Calculated properties

Calculations on In7PAs6 in R3m with DFT-r2SCAN yield an average volume per atom of 28.1 Å3/atom.
With CHGNet 0.3.0 (machine-learned potential), we obtain for LiSmPd2P2 in #164 (uniaxial strain ∥ [1-100]: -2.4%) an average volume per atom of 16.8 Å3/atom.
With rVV10, we obtain for V2Pt2Se7Te in #156 (FM ordering) an average volume per atom of 22.6 Å3/atom.
With DFT-PBEsol, we obtain for Al3HfRh8 in #156 an average volume per atom of 15.1 Å3/atom.